Computed values

Within HSE (25% exact exchange, 33% in cubic BN) defect energies in mass action, beryllium-doped BAs with a dopant concentration of 10^18.84 cm⁻³, annealed at 900 °C after growth at 900 °C, an anion share of 0.15 and a hydrogen partial pressure of 10^−3 bar (remark: an upper limit) is found to have a log10 of the compensating charge per cm³ of 12. Within VASP (PBE), MoC/HfO2 (1.8 nm)/SiO2 (0.4 nm) with 3 N in the oxygen plane is found to have a threshold voltage of 0.221 V, a log10 of the gate leakage of -1.74 A/cm² and an effective work function of 4.41 eV. Within VASP (PBEsol with hybrid band edges), phosphorus-doped ZnTe with a dopant concentration of 10^16.8 cm⁻³, annealed at 400 °C after growth at 1000 °C, an anion share of 0.5 and a hydrogen partial pressure of 10^0 bar is found to have a log10 of the holes per cm³ of 17.43, a log10 of the compensating charge per cm³ of 14.36 and a supersaturation of -0.973 eV. the Ga2AsSb/GaInAs2 heterostructure with a cation-first interface and +2.5% strain in GaInAs2 was studied in VASP (PBE) (remark: positive if it keeps its carrier in the second material), where its valence band offset equals -0.253 eV and its conduction band offset equals 0.204 eV. Within r²SCAN+rVV10, Zr6CrI12 in R-3, #148 is found to have a formation energy of -0.99 eV/atom. CsCe2N3 in P-3m1 was studied in r²SCAN+rVV10, where its volume equals 18.8 Å³/atom. Within VASP (PBE), copper containing trace zirconium at 265 °C is found to have a solute-vacancy binding energy of 0.336 eV, an attempt frequency of 4.63 THz, an activation energy of the solute's diffusion of 1.45 eV and a log10 of the solute's D in cm²/s of -15.75. Within DFT-HSE06, lutetium oxychloride (LuOCl) in P4/nmm, #129 is found to have a calculated band gap of 6.52 eV. Within DFT-r2SCAN, the (0001) face of TaSnS2 in P63/mmc, #194 is found to have a surface energy of 0.40 J/m2. Within r²SCAN+U, Bi3CoWO9 in P21 is found to have a magnetic moment of 0.00 μB/atom. Ga2BeI4 in P21/c, #14 was studied in r²SCAN+rVV10, where its formation energy equals -0.43 eV/atom. CuTa3O8 in C2/c was studied in DFT-r2SCAN, where its formation energy equals -2.73 eV/atom.